We ran r²SCAN on r²SCAN+rVV10 geometries on a surface Co atom (bonded to 9 Co, and to Ta of the adsorbate; 0.2 Å below the adsorbate-free surface's top heavy atom) beside the adsorbed product of the step TaCl5 → TaCl4* + Cl* on pristine cobalt (0001) substrate (coverage 1.19 per nm²) (remark: the product may have lower forms) and found that its atoms-in-molecules (AIM) charge on Co in the ground state is -0.45 e, its Bader charge on Co in the core-hole state, including the charge of the hole is -0.46 e, its spin magnetic moment localised on the cobalt site in the ground state (GS) is 1.17 μB and its spin moment on the cobalt atom in the core-hole final state is 0.16 μB.

When a Co atom (bonded to 4 C and Co) of intact adsorbed Co2(CO)8 on clean Si-Co-Si trilayer-terminated CoSi2(111) (coverage 0.91 per nm²) is calculated with r²SCAN on r²SCAN+rVV10 geometries (remark: at best metastable, as a reacted form is lower), the atoms-in-molecules (AIM) charge on Co in the ground state is 0.54 e.